Calculated properties

Pd-Ni compound Pd3Ni5 (Pm, no. 6), (001)-plane biaxial strain: +2.4%, cell clamped out of plane by GGA-PBEsol → mean nearest-neighbour distance 2.504 Å, shortest Pd–neighbor distance in the first coordination shell 2.559 Å, distance from Pd to its farthest first-shell neighbor 2.801 Å